[DFT (r2SCAN)] wurtzite ZnO (space group P63mc), Al on Zn's site next to N on O's site, charge 0, Cs symmetry, local vibrational mode: the 2nd highest of 9: fraction of the mode's kinetic energy localized on the defect's Al atom = 0.35, kinetic energy distribution (KED) fraction for the more strongly contributing of 2 O atoms located 1.81 Å from the defect Al = 0.35, fractional contribution to the mode's kinetic energy from the smaller contributor of 2 oxygen atoms 1.81 Å from the defect's aluminum = 0.19, tilt of the defect Al atom's oscillation direction away from the c-axis = 84 deg
[B2GP-PLYP-D3(BJ)//ωB97X-D3(BJ)] the gas-phase ion-pair formation e⁻ + W(CO)5(NCMe) → W(CO)5⁻ + MeCN⁺ + e⁻, NCMe: acetonitrile (remark: not checked against measurements): minimum energy thermochemically required for the reaction at 0 K = 11.55 eV
[ωB97M(2)//PBE0-D3(BJ)] gas-phase reaction TaCl4(OEt) → TaCl4(OH) + C2H4 (remark: not checked against measurements): ΔH‡ (298 K), one step = 189.6 kJ/mol
[DFT (PBEsol)] w-AlN:Lu with Lu at 33.3% of cation sites, (0001) film, 0% biaxial strain, one Al32Lu16N48 SQS (remark: the same calculation in r2SCAN+rVV10 missed its lab check): basal-plane high-frequency permittivity ε∞,11, 3 ∥ c = 5.48, optical dielectric constant along the c-axis = 5.70
[CCSD(T)//ωB97X-D3(BJ)] the gas-phase dissociative electron attachment e⁻ + InF2(NH2) → InF(NH2) + F⁻ (remark: not checked against measurements): minimum energy thermochemically required for the reaction at 0 K = 1.34 eV
[harmonic transition-state theory on optB88-vdW//rev-vdW-DF2] *H2O → *OH + *H on Mo(110) predosed with oxygen to 8.0 atoms nm⁻², supercell area of 1.12 nm² (remark: the same calculation in rev-vdW-DF2 missed its lab check on clean surfaces' barriers; the barrier may be too high, as the path starts above the reactants' lowest state; any barrier to entering the layer is left out): log10 of the unblocked reaction probability per gas-surface encounter at 300 °C (no blocking by the layer) = -2.4
[HSE06 on r²SCAN+rVV10 geometries] 5-layer stack of BN in Ab Ca Ac Cb Bc stacking, sites labeled bottom to top, uppercase for anions and lowercase for cations (remark: not checked against measurements): change in average atomic-site electrostatic potential from layer 1 to layer 2 (numbered from the bottom up) = -89.1 mV, change in average atomic-site electrostatic potential from layer 2 to layer 3 (numbered from the bottom up) = 0.6 mV, change in average atomic-site electrostatic potential from layer 3 to layer 4 (numbered from the bottom up) = 113.9 mV, change in average atomic-site electrostatic potential from layer 4 to layer 5 (numbered from the bottom up) = -18.5 mV
[r²SCAN ΔSCF on r²SCAN+rVV10 geometries] clean RuAl(110) surface, C atom (bonded to H, 2 C and Ru; one of 4 alike) of intact adsorbed tricarbonyl(1,3-cyclohexadiene)ruthenium, coverage 1.00 × 10¹⁴ cm⁻² (remark: not checked against measurements): core-level C 1s binding-energy shift (relative to C bonded to H, 2 C and Ru in gaseous Ru(chd)(CO)3, 1.43, 1.51 and 2.22 Å from its heavy neighbours, after adding the adsorbate-free surface's work function) = -1.59 eV, initial-state part of the C 1s shift (relative to C bonded to H, 2 C and Ru in gaseous Ru(chd)(CO)3, 1.43, 1.51 and 2.22 Å from its heavy neighbours, after adding the adsorbate-free surface's work function) = 0.59 eV, final-state (screening) part of the C 1s shift (relative to C bonded to H, 2 C and Ru in gaseous Ru(chd)(CO)3, 1.43, 1.51 and 2.22 Å from its heavy neighbours, after adding the adsorbate-free surface's work function) = -2.18 eV